With r²SCAN+rVV10, we obtain for CH3 adsorbed on bare C54-TiSi2(001) (coverage 0.64 per nm², intact) (remark: the thin slab distorts; the surface is metastable, as it has a lower form) a Bader net charge on the adsorbed molecule or its fragments of -0.74 e, a change in surface work function due to the adsorbate of -0.10 eV and a size of the Hirshfeld-partitioned spin moment on the adsorbed species of 0.00 μB. With rev-vdW-DF2, we obtain for Ru(CH3C(O)CHC(CH2)O)(acac)2 adsorbed on Ru(10-11) (acac: acetylacetonate) (remark: close to its periodic image, so may depend on the cell's size) a net adsorbate charge (Bader partitioning of the electron density) of -1.65 e, an adsorbate-induced work function change, one adsorbate per 1.59 nm² of -1.56 eV and an ω_max of the adsorbate (harmonic) of 3113 cm⁻¹.